Simulation summary

Task: estimate the r2SCAN ΔSCF on r2SCAN+rVV10 geometries result for a C atom (in C5H5F3O2; bonded to O and 2 C, and to C of the surface) of reacted trifluoroacetylacetone (enol) (turned into C6H8F3O2 (with CH3 from the slab, on Si)) on α-cristobalite SiO2(101) with OSiMe3 and OH coverages of 2.4 and 2.4 nm⁻² (coverage 0.61 per nm²) (remark: not checked against measurements; one of several forms of this termination; other products may be lower).
Answer: core-level C 1s binding-energy shift (relative to C bonded to O and 2 C in gaseous Htfac, 1.24, 1.41 and 1.54 Å from its heavy neighbours) -1.59 eV, initial-state part of the C 1s shift (relative to C bonded to O and 2 C in gaseous Htfac, 1.24, 1.41 and 1.54 Å from its heavy neighbours) -0.77 eV and final-state (screening) part of the C 1s shift (relative to C bonded to O and 2 C in gaseous Htfac, 1.24, 1.41 and 1.54 Å from its heavy neighbours) -0.82 eV